Computed values

the gas-phase dissociative electron attachment e⁻ + MoO2Cl2 → MoOCl2 + O⁻ / B2GP-PLYP-D3(BJ)//ωB97X-D3(BJ) (remark: not checked against measurements) / thermochemical threshold energy at 0 K: 5.03 eV
the gas-phase dissociative electron attachment e⁻ + GeH2I → GeHI + H⁻ / PBE0-D3(BJ)//ωB97X-D3(BJ) (remark: not checked against measurements) / thermochemical threshold energy at 0 K: 1.36 eV
the gas-phase dissociative electron attachment e⁻ + PEt2 → PEt⁻ + C2H5 / PBE0-D3(BJ)//ωB97X-D3(BJ) (remark: not checked against measurements) / thermochemical threshold energy at 0 K: 2.06 eV
the gas-phase dissociative ionization e⁻ + InMe2(PH3) → InMe2⁺ + PH3 + 2 e⁻ / ωB97M-V//ωB97X-D3(BJ) (remark: not checked against measurements) / thermochemical threshold energy at 0 K: 6.02 eV
gas-phase dissociative electron attachment e⁻ + Sc(vinyl)Cl2 → Sc(vinyl)Cl + Cl⁻ / B2GP-PLYP-D3(BJ)//ωB97X-D3(BJ) (remark: not checked against measurements) / thermochemical threshold energy at 0 K: 1.79 eV
gas-phase dissociative electron attachment e⁻ + ZnCl2(PMe3) → ZnCl(PMe3)⁻ (as loosely held pieces) + Cl / ωB97M-V//ωB97X-D3(BJ) (remark: not checked against measurements) / thermochemical threshold energy at 0 K: 2.98 eV
gas-phase dissociative electron attachment e⁻ + LaCp → La⁻ + Cp / r2SCAN-D4//ωB97X-D3(BJ) (remark: not checked against measurements; a ground state's spin is unsure; an atom's spin-orbit lowering may be too small) / thermochemical threshold energy at 0 K: 3.57 eV
the gas-phase dissociative electron attachment e⁻ + TiF4(NMe3) → TiF3(NMe3) + F⁻ / ωB97M-V//ωB97X-D3(BJ) (remark: not checked against measurements) / thermochemical threshold energy at 0 K: 1.91 eV
gas-phase dissociative electron attachment e⁻ + InH3(NMe3) → InH2(NMe3) + H⁻ / CCSD(T)//ωB97X-D3(BJ) (remark: not checked against measurements) / thermochemical threshold energy at 0 K: 2.47 eV
gas-phase electron-impact dissociative ionization e + ZrCl3 → ZrCl2⁺ + Cl + 2e / CCSD(T)//ωB97X-D3(BJ) (remark: not checked against measurements) / thermochemical threshold energy at 0 K: 12.54 eV
gas-phase dissociative ionization e⁻ + ZnEt2 → ZnEt⁺ + C2H5 + 2 e⁻ / ωB97M-V//ωB97X-D3(BJ) (remark: not checked against measurements) / thermochemical threshold energy at 0 K: 9.78 eV
Si2Cl6(g) + e⁻ → SiCl3⁻(g) + SiCl3(g) / ωB97M-V//ωB97X-D3(BJ) (remark: not checked against measurements) / thermochemical threshold energy at 0 K: 0.33 eV
gas-phase dissociative electron attachment e⁻ + tBuCOOH → (CH3)3CCO2⁻ + H, parent molecule: pivalic acid / CCSD(T)//ωB97X-D3(BJ) (remark: not checked against measurements) / thermochemical threshold energy at 0 K: 1.28 eV
dissociative attachment of a free electron to an isolated CrCl molecule producing Cr and Cl⁻ / CCSD(T)//ωB97X-D3(BJ) (remark: not checked against measurements) / thermochemical threshold energy at 0 K: 0.36 eV
gas-phase dissociative ionization e⁻ + tBu → Me2C=CH2⁺ + H + 2 e⁻, parent molecule: tert-butyl radical / r2SCAN-D4//ωB97X-D3(BJ) (remark: not checked against measurements) / thermochemical threshold energy at 0 K: 10.48 eV
the gas-phase ion-pair formation e⁻ + TaF5(SMe2) → TaF5⁻ + Me2S⁺ + e⁻ / ωB97M-V//ωB97X-D3(BJ) (remark: not checked against measurements) / thermochemical threshold energy at 0 K: 8.37 eV
gas-phase electron-impact dissociative ionization e + AlHI → AlH⁺ + I + 2e / PBE0-D3(BJ)//ωB97X-D3(BJ) (remark: not checked against measurements) / thermochemical threshold energy at 0 K: 10.52 eV
gas-phase ion-pair dissociation e⁻ + Ga(O)H → GaH⁺ + O⁻ + e⁻ / ωB97M-V//ωB97X-D3(BJ) (remark: not checked against measurements; unsure, as CCSD(T) disagrees) / thermochemical threshold energy at 0 K: 11.14 eV
O⁻ production by DEA to gas-phase V(O)H2 with VH2 as the neutral fragment / ωB97M-V//ωB97X-D3(BJ) (remark: not checked against measurements; unsure, as CCSD(T) disagrees) / thermochemical threshold energy at 0 K: 4.51 eV
gas-phase ion-pair formation e⁻ + SiEt2Cl → SiEtCl⁻ + C2H5⁺ + e⁻ / PBE0-D3(BJ)//ωB97X-D3(BJ) (remark: not checked against measurements) / thermochemical threshold energy at 0 K: 9.51 eV
the gas-phase dissociative ionization e⁻ + Si(CH2tBu)(OMe)3 → Si(OMe)3⁺ + CH2tBu + 2 e⁻ / ωB97M-V//ωB97X-D3(BJ) (remark: not checked against measurements) / thermochemical threshold energy at 0 K: 10.08 eV
the gas-phase dissociative electron attachment e⁻ + SiCl3I → SiCl2I⁻ + Cl / B2GP-PLYP-D3(BJ)//ωB97X-D3(BJ) (remark: not checked against measurements) / thermochemical threshold energy at 0 K: 1.47 eV
gas-phase dissociative electron attachment e⁻ + SiCpF2 → SiCpF⁻ (rearranged) + F / ωB97M-V//ωB97X-D3(BJ) (remark: not checked against measurements) / thermochemical threshold energy at 0 K: 4.16 eV
gas-phase dissociative ionization e⁻ + CF3CF=CHF → CHF=CF⁺ + CF3 + 2 e⁻, parent molecule: (Z)-1,2,3,3,3-pentafluoropropene / B2GP-PLYP-D3(BJ)//ωB97X-D3(BJ) (remark: this method's mean absolute error is over its lab check's limit; a ground state's spin is unsure) / thermochemical threshold energy at 0 K: 14.40 eV